Calculations on ZrVC2 [P4/mmm] with PET-OMAD-S (machine-learned potential) yield an elastic stiffness coefficient c44 of 131.8 GPa, a Poisson's ratio (Voigt–Reuss–Hill average) of 0.240, a polycrystalline longitudinal sound velocity of 8.534 km s⁻¹, a polycrystalline transverse sound velocity of 4.989 km s⁻¹ and a Debye temperature derived from elastic moduli of 744.5 K.
With PET-MAD-S 1.6 (machine-learned potential), we obtain for trigonal GaBPSb [P3m1] an elastic stiffness coefficient c44 of 44.26 GPa, a Poisson's ratio (Voigt–Reuss–Hill average) of 0.222, a Vickers hardness HV from an empirical formula of 9.118 GPa, a polycrystalline longitudinal sound velocity of 5.781 km s⁻¹, a polycrystalline transverse sound velocity of 3.457 km s⁻¹ and a Debye temperature derived from elastic moduli of 425.6 K.
Calculations on B1 TiC with PBE yield an elastic stiffness coefficient c44 of 170.0 GPa, a Poisson's ratio (Voigt–Reuss–Hill average) of 0.210, a polycrystalline longitudinal sound velocity of 10.02 km s⁻¹, a polycrystalline transverse sound velocity of 6.075 km s⁻¹ and a Debye temperature derived from elastic moduli of 922.4 K. In experiments on it, the C44 is 175 GPa (NaCl structure), the Poisson's ratio is 0.191, the longitudinal speed of sound is 10.03 km/s (298 K), the transverse speed of sound is 6.1 km/s (ceramic, 96% dense, pulse-echo ultrasonic) and the Debye temperature is 940 K (from elastic constants).
Calculations on tetragonal PtAgCu2 [I-4m2] with MACE-MPA-0 (machine-learned potential) yield an elastic stiffness coefficient c44 of 54.39 GPa and a Poisson's ratio (Voigt–Reuss–Hill average) of 0.388.